Calculated properties

HSE06 gives an O vacancy near the interface of SiO$_2$ on relaxed Si$_{0.5}$Ge$_{0.5}$(001) (0.0 Å into the a-SiO$_2$ from interface 1) (remark: one site in one model; shallow levels aren't counted) a sole stable charge state within the Si$_{0.5}$Ge$_{0.5}$ band gap of 0.00 e.